{"formula": "InGaZnO4 in the amorphous phase", "case": "O atom (bonded to 1 Ga and 2 Zn at 1.83 to 1.93 Å), sample 4, generated by quenching, no defect introduced", "xc": "r2SCAN with semicore states", "remark": "such values missed their lab check; a learned potential made the glass", "C_Q (e²qQ/h) of ¹⁷O [MHz]": 5.16}
{"formula": "a-InGaZnO (In:Ga:Zn = 2:1:1)", "case": "O atom (bonded to 1 In, 1 Ga and 2 Zn at 1.88 to 2.27 Å), sample 5, generated by quenching, no defect introduced", "xc": "r²SCAN", "remark": "such values missed their lab check; a learned potential made the glass", "C_Q (e²qQ/h) of ¹⁷O [MHz]": 1.90, "ηQ": 0.45}